{"compound": "α-cristobalite SiO2(101) with 4.9 single Si-OH groups per nm²", "system": "reaction O-Ru(C5H5)(CO)2* + H2O → O-Ru(OH)(CO)2* + CpH (co-reactant's ligand exchange; following O-H* + RuCpEt(CO)2 → O-Ru(C5H5)(CO)2* + C2H6; the grafted Ru is bonded to one O of the surface), surface cell area 1.63 nm²", "method": "HSE06-D3(BJ)//r2SCAN+rVV10", "remark": "not checked against measurements", "adsorption energy of the reactant before it reacts (negative values mean binding) [eV]": -0.66, "ΔE_rxn from the separated reactants to the separated products [eV]": 2.46, "energy of the separated products relative to the separated reactants, at the best site found [eV]": 1.60, "reaction energy from separated reactants to adsorbed products, before desorption [eV]": 0.85, "desorption energy E_des (gaseous product) [eV]": 1.62}
{"compound": "clean, fully strained Si0.5Ge0.5(001)-2×1, lattice-matched in plane to Si (strain −2.0%)", "system": "reaction PH3(g) → PH2* + H* (dissociative adsorption) at the two atoms of one dimer (bare Ge and bare Ge), surface cell area 2.36 nm²", "method": "rev-vdW-DF2//r2SCAN+rVV10", "remark": "not checked against measurements; one random arrangement of the alloy; the adsorbed state is at another site", "adsorption energy of the reactant before it reacts (negative values mean binding) [eV]": -1.15}
{"compound": "clean Si(001)-2×1, strained by −3.0% in its plane", "system": "reaction AsH3(g) → AsH2* + H* (dissociative adsorption) at the two atoms of one dimer (bare Si and bare Si), 2.22 nm² cell", "method": "RPBE//r2SCAN+rVV10", "remark": "not checked against measurements", "adsorption energy of the reactant before it reacts (negative values mean binding) [eV]": -0.40, "E(product) − E(separated reactants) [eV]": -1.77}
{"compound": "otherwise hydrogen-terminated Ge(001) 2x1 surface", "system": "reaction SiCl2(g) → SiCl2* (addition to dangling bonds; the Si atom bridges the two sites) at the two atoms of one dimer (bare Ge and bare Ge), surface cell area 2.56 nm²", "method": "r2SCAN+rVV10", "remark": "not checked against measurements; one of the step's bonds has already formed", "adsorption energy of the reactant before it reacts (negative values mean binding) [eV]": -1.42}